With DFT (r2SCAN), we obtain for Pb7Cs in No. 166 a degree of current spin polarization (negative when minority-spin dominated) of 0.0 %, a smallest principal plasma frequency of 0.78 eV, a maximum directional plasma frequency ω_p,max of 3.94 eV, a resistivity × mean free path (ρλ) of 29.4 10⁻¹⁶ Ω m², a (ρλ)_min (best transport axis) of 20.5 10⁻¹⁶ Ω m² and a resistivity times electron mean free path along the axis where the product is largest of 223.9 10⁻¹⁶ Ω m². Calculations on Nb5B8S2 in No. 164 with r2SCAN+rVV10 yield a degree of current spin polarization (negative when minority-spin dominated) of 0.0 %, an rms Fermi velocity of 5.57 10⁵ m/s, a smallest principal plasma frequency of 0.76 eV, a resistivity × mean free path (ρλ) of 18.0 10⁻¹⁶ Ω m², a (ρλ)_min (best transport axis) of 12.3 10⁻¹⁶ Ω m² and a resistivity times electron mean free path along the axis where the product is largest of 270.4 10⁻¹⁶ Ω m². Calculations on Nb2PdSe5 in No. 12 with r2SCAN+rVV10 yield a degree of current spin polarization (negative when minority-spin dominated) of 0.0 %, an rms Fermi velocity of 1.62 10⁵ m/s, a smallest principal plasma frequency of 0.93 eV, a resistivity × mean free path (ρλ) of 86.2 10⁻¹⁶ Ω m², a (ρλ)_min (best transport axis) of 75.6 10⁻¹⁶ Ω m² and a resistivity times electron mean free path along the axis where the product is largest of 102.4 10⁻¹⁶ Ω m². Calculations on Zr3AsSe3 in No. 176 with DFT (r2SCAN) yield a degree of current spin polarization (negative when minority-spin dominated) of 0.0 %, a smallest principal plasma frequency of 1.38 eV, a maximum directional plasma frequency ω_p,max of 2.43 eV, a resistivity × mean free path (ρλ) of 39.0 10⁻¹⁶ Ω m², a (ρλ)_min (best transport axis) of 20.7 10⁻¹⁶ Ω m² and a resistivity times electron mean free path along the axis where the product is largest of 70.3 10⁻¹⁶ Ω m². With DFT-PBEsol, we obtain for Pb4NbSe2 in No. 156 a degree of current spin polarization (negative when minority-spin dominated) of 0.0 % and a range of the plasma energy ħω_p over all directions (highest minus lowest) of 4.82 eV. Calculations on Ir3ThB2 in No. 191 with r2SCAN+rVV10 yield a degree of current spin polarization (negative when minority-spin dominated) of 13 %, an rms Fermi velocity of 6.52 10⁵ m/s, a smallest principal plasma frequency of 2.90 eV, a resistivity × mean free path (ρλ) of 13.9 10⁻¹⁶ Ω m², a (ρλ)_min (best transport axis) of 6.3 10⁻¹⁶ Ω m² and a resistivity times electron mean free path along the axis where the product is largest of 35.2 10⁻¹⁶ Ω m². Calculations on CrB-type AlHf in No. 63 with r2SCAN+rVV10 yield a degree of current spin polarization (negative when minority-spin dominated) of 0.0 %, an rms Fermi velocity of 5.68 10⁵ m/s, a smallest principal plasma frequency of 3.49 eV, a resistivity × mean free path (ρλ) of 12.8 10⁻¹⁶ Ω m², a (ρλ)_min (best transport axis) of 7.1 10⁻¹⁶ Ω m² and a resistivity times electron mean free path along the axis where the product is largest of 21.9 10⁻¹⁶ Ω m². With DFT (r2SCAN), we obtain for NaGe in Cmcm a degree of current spin polarization (negative when minority-spin dominated) of 0.0 %. With r2SCAN+rVV10, we obtain for Tl8Ca2N in No. 164 a degree of current spin polarization (negative when minority-spin dominated) of 0.0 %, an rms Fermi velocity of 7.36 10⁵ m/s, a smallest principal plasma frequency of 1.37 eV, a resistivity × mean free path (ρλ) of 20.4 10⁻¹⁶ Ω m², a (ρλ)_min (best transport axis) of 14.3 10⁻¹⁶ Ω m² and a resistivity times electron mean free path along the axis where the product is largest of 145.0 10⁻¹⁶ Ω m². Calculations on MgZn2-type Tc2Zr with DFT (r2SCAN) yield a degree of current spin polarization (negative when minority-spin dominated) of 0.0 %, a smallest principal plasma frequency of 3.77 eV, a maximum directional plasma frequency ω_p,max of 4.13 eV, a resistivity × mean free path (ρλ) of 11.4 10⁻¹⁶ Ω m², a (ρλ)_min (best transport axis) of 10.1 10⁻¹⁶ Ω m² and a resistivity times electron mean free path along the axis where the product is largest of 12.2 10⁻¹⁶ Ω m². Calculations on CaZn2Al2 in I4/mmm with DFT (r2SCAN) yield a degree of current spin polarization (negative when minority-spin dominated) of 0.0 %. Calculations on NiAs-type ZrTe in P63/mmc with DFT-PBE yield a degree of current spin polarization (negative when minority-spin dominated) of 0.0 %. Calculations on AgPd5Se in No. 123 with r2SCAN+rVV10 yield a degree of current spin polarization (negative when minority-spin dominated) of 0.0 %, an rms Fermi velocity of 6.03 10⁵ m/s, a smallest principal plasma frequency of 4.24 eV, a resistivity × mean free path (ρλ) of 14.4 10⁻¹⁶ Ω m², a (ρλ)_min (best transport axis) of 10.4 10⁻¹⁶ Ω m² and a resistivity times electron mean free path along the axis where the product is largest of 17.8 10⁻¹⁶ Ω m². Calculations on HgSrSi in No. 74 with DFT (r2SCAN) yield a degree of current spin polarization (negative when minority-spin dominated) of 0.0 %. With r2SCAN+rVV10, we obtain for Ta2PbTe4 in No. 166 a degree of current spin polarization (negative when minority-spin dominated) of 0.0 %, an rms Fermi velocity of 3.84 10⁵ m/s, a smallest principal plasma frequency of 1.99 eV, a resistivity × mean free path (ρλ) of 21.5 10⁻¹⁶ Ω m², a (ρλ)_min (best transport axis) of 16.4 10⁻¹⁶ Ω m² and a resistivity times electron mean free path along the axis where the product is largest of 55.4 10⁻¹⁶ Ω m². Calculations on IrY2Li3I4 in No. 166 with r2SCAN+rVV10 yield a degree of current spin polarization (negative when minority-spin dominated) of 0.0 %, an rms Fermi velocity of 4.40 10⁵ m/s, a smallest principal plasma frequency of 0.02 eV, a resistivity × mean free path (ρλ) of 166.6 10⁻¹⁶ Ω m², a (ρλ)_min (best transport axis) of 111.1 10⁻¹⁶ Ω m² and a maximum directional plasma frequency ω_p,max of 1.42 eV. Calculations on Ca2N (calcium subnitride) in No. 166 with r2SCAN+rVV10 yield a degree of current spin polarization (negative when minority-spin dominated) of 0.0 %, an rms Fermi velocity of 5.20 10⁵ m/s, a smallest principal plasma frequency of 0.90 eV, a resistivity × mean free path (ρλ) of 32.2 10⁻¹⁶ Ω m², a (ρλ)_min (best transport axis) of 22.2 10⁻¹⁶ Ω m² and a resistivity times electron mean free path along the axis where the product is largest of 310.6 10⁻¹⁶ Ω m². With DFT (r2SCAN), we obtain for WTlO3 in No. 221 a degree of current spin polarization (negative when minority-spin dominated) of 4 %, a smallest principal plasma frequency of 5.16 eV, a maximum directional plasma frequency ω_p,max of 5.16 eV, a resistivity × mean free path (ρλ) of 14.3 10⁻¹⁶ Ω m², a (ρλ)_min (best transport axis) of 14.3 10⁻¹⁶ Ω m² and a resistivity times electron mean free path along the axis where the product is largest of 14.3 10⁻¹⁶ Ω m². With DFT-PBE, we obtain for Y5Ru2 in C2/c a degree of current spin polarization (negative when minority-spin dominated) of 0.0 %. With r2SCAN+rVV10, we obtain for Sn2RuZr5 in No. 140 a degree of current spin polarization (negative when minority-spin dominated) of 11 %, an rms Fermi velocity of 2.36 10⁵ m/s, a smallest principal plasma frequency of 1.94 eV, a resistivity × mean free path (ρλ) of 22.3 10⁻¹⁶ Ω m², a (ρλ)_min (best transport axis) of 14.4 10⁻¹⁶ Ω m² and a resistivity times electron mean free path along the axis where the product is largest of 30.8 10⁻¹⁶ Ω m². Calculations on Zr4P3Te2 in No. 166 with r2SCAN+rVV10 yield a degree of current spin polarization (negative when minority-spin dominated) of 0.0 %, an rms Fermi velocity of 5.03 10⁵ m/s, a smallest principal plasma frequency of 0.82 eV, a resistivity × mean free path (ρλ) of 22.9 10⁻¹⁶ Ω m², a (ρλ)_min (best transport axis) of 15.7 10⁻¹⁶ Ω m² and a resistivity times electron mean free path along the axis where the product is largest of 251.4 10⁻¹⁶ Ω m². Calculations on Ta2CSe2 in R-3m with DFT (r2SCAN) yield a degree of current spin polarization (negative when minority-spin dominated) of 0.0 %, a smallest principal plasma frequency of 1.29 eV, a maximum directional plasma frequency ω_p,max of 2.29 eV, a resistivity × mean free path (ρλ) of 59.9 10⁻¹⁶ Ω m², a (ρλ)_min (best transport axis) of 50.6 10⁻¹⁶ Ω m² and a resistivity times electron mean free path along the axis where the product is largest of 94.7 10⁻¹⁶ Ω m². Calculations on YAlGe in Cmcm with DFT (r2SCAN) yield a degree of current spin polarization (negative when minority-spin dominated) of 0.0 %, a smallest principal plasma frequency of 3.38 eV, a maximum directional plasma frequency ω_p,max of 4.76 eV, a resistivity × mean free path (ρλ) of 21.1 10⁻¹⁶ Ω m², a resistivity–mean free path product along the most favorable axis of 15.3 10⁻¹⁶ Ω m² and a resistivity times electron mean free path along the axis where the product is largest of 30.0 10⁻¹⁶ Ω m². With r2SCAN+rVV10, we obtain for La2H5 in No. 141 a degree of current spin polarization (negative when minority-spin dominated) of 0.0 %, an rms Fermi velocity of 3.94 10⁵ m/s, a smallest principal plasma frequency of 1.88 eV, a resistivity × mean free path (ρλ) of 39.0 10⁻¹⁶ Ω m², a (ρλ)_min (best transport axis) of 27.4 10⁻¹⁶ Ω m² and a resistivity times electron mean free path along the axis where the product is largest of 49.6 10⁻¹⁶ Ω m². Calculations on ThAsTe2 in No. 63 with r2SCAN+rVV10 yield a degree of current spin polarization (negative when minority-spin dominated) of 0.0 %, an rms Fermi velocity of 11.42 10⁵ m/s, a smallest principal plasma frequency of 1.42 eV, a resistivity × mean free path (ρλ) of 18.7 10⁻¹⁶ Ω m², a (ρλ)_min (best transport axis) of 13.1 10⁻¹⁶ Ω m² and a resistivity times electron mean free path along the axis where the product is largest of 103.8 10⁻¹⁶ Ω m². Calculations on Cu2CaO3 in No. 59 with DFT (r2SCAN) yield a degree of current spin polarization (negative when minority-spin dominated) of 0.0 %, a smallest principal plasma frequency of 0.27 eV, a maximum directional plasma frequency ω_p,max of 6.65 eV, a resistivity × mean free path (ρλ) of 17.2 10⁻¹⁶ Ω m², a (ρλ)_min (best transport axis) of 5.8 10⁻¹⁶ Ω m² and an rms Fermi velocity of 5.19 10⁵ m/s. Calculations on L12 Ni3Fe in No. 221 with DFT-PBE yield a degree of current spin polarization (negative when minority-spin dominated) of 66 % and a squared plasma energy (ħω_p)² of the majority spin channel less that of the minority channel of 23.6 eV². With DFT (r2SCAN), we obtain for Ru3Y5 in No. 193 a degree of current spin polarization (negative when minority-spin dominated) of -12 %, a smallest principal plasma frequency of 2.18 eV, a maximum directional plasma frequency ω_p,max of 3.47 eV, a resistivity × mean free path (ρλ) of 23.9 10⁻¹⁶ Ω m², a (ρλ)_min (best transport axis) of 14.5 10⁻¹⁶ Ω m² and a resistivity times electron mean free path along the axis where the product is largest of 35.3 10⁻¹⁶ Ω m². Calculations on FeVP in No. 62 with DFT (r2SCAN) yield a degree of current spin polarization (negative when minority-spin dominated) of 0.0 %, a smallest principal plasma frequency of 0.66 eV, a maximum directional plasma frequency ω_p,max of 0.78 eV, a resistivity × mean free path (ρλ) of 109.2 10⁻¹⁶ Ω m², a (ρλ)_min (best transport axis) of 94.9 10⁻¹⁶ Ω m² and a resistivity times electron mean free path along the axis where the product is largest of 125.0 10⁻¹⁶ Ω m². Calculations on YNiGe2 in Cmcm with DFT (r2SCAN) yield a degree of current spin polarization (negative when minority-spin dominated) of 0.0 %, a smallest principal plasma frequency of 3.58 eV, a maximum directional plasma frequency ω_p,max of 5.03 eV, a resistivity × mean free path (ρλ) of 15.1 10⁻¹⁶ Ω m², a (ρλ)_min (best transport axis) of 12.8 10⁻¹⁶ Ω m² and a resistivity times electron mean free path along the axis where the product is largest of 23.0 10⁻¹⁶ Ω m². Calculations on Hf4Nb5H7 in I4mm with DFT (r2SCAN) yield a degree of current spin polarization (negative when minority-spin dominated) of 0.0 %, a smallest principal plasma frequency of 1.85 eV, a maximum directional plasma frequency ω_p,max of 5.42 eV, a resistivity × mean free path (ρλ) of 9.6 10⁻¹⁶ Ω m², a (ρλ)_min (best transport axis) of 6.9 10⁻¹⁶ Ω m² and a resistivity times electron mean free path along the axis where the product is largest of 42.3 10⁻¹⁶ Ω m². With r2SCAN+rVV10, we obtain for AlHf3N in No. 63 a degree of current spin polarization (negative when minority-spin dominated) of 0.0 %, an rms Fermi velocity of 4.65 10⁵ m/s, a smallest principal plasma frequency of 1.90 eV, a resistivity × mean free path (ρλ) of 15.5 10⁻¹⁶ Ω m², a (ρλ)_min (best transport axis) of 8.2 10⁻¹⁶ Ω m² and a resistivity times electron mean free path along the axis where the product is largest of 56.3 10⁻¹⁶ Ω m².